crystal & symmetry & system & theory & unit cell dimension a [Å] & cell parameter along the c axis [Å] & D$_{calc}$ [g cm⁻³] & mean nearest-neighbor separation [Å] & minimum distance from Mn to its nearest neighbors [Å] & maximum first-shell Mn–neighbour separation r$_{max}$ [Å] \\
\hline
Mn4CoAl5 & P4/mmm & +0.5% biaxial strain in the (001) plane & DFT (r2SCAN) & 2.767 & 17.02 & 5.272 & 2.573 & 2.620 & 2.767 \\